DFT results

Task: estimate the r2SCAN+rVV10 result for Ag3HfS4 (P-43m).
Answer: field gradient Vzz (Ag) -3.61 ×10²¹ V/m², field gradient's asymmetry (Ag) 0.00, field gradient Vzz (Hf) 0.00 ×10²¹ V/m², field gradient Vzz (S) -9.05 ×10²¹ V/m², field gradient's asymmetry (S) 0.00 and quadrupole coupling size (S) 15.2 MHz

Task: estimate the r2SCAN meta-GGA result for CuInS4Si (I-4).
Answer: bulk over shear modulus 2.00, longitudinal sound speed 4.65 km/s, transverse sound speed 2.55 km/s, mean sound speed 2.84 km/s, Debye temperature 303 K and minimum lattice thermal conductivity 0.69 W/(m K)

Task: estimate the r2SCAN meta-GGA result for Mg4Pt15Y (P4/mmm).
Answer: absorption of a small sphere in water (400 to 700 nm) 12 μm²/μm³ and absorption of a small sphere in water (700 to 1350 nm) 4.7 μm²/μm³

Q: What does r2SCAN meta-GGA give for As4PdPt3Sr2 (P-4m2)?
A: The field gradient Vzz (Sr) is 0.39 ×10²¹ V/m², the field gradient's asymmetry (Sr) is 0.74, the quadrupole coupling size (Sr) is 2.88 MHz and the highest NQR line (Sr) is 0.459 MHz.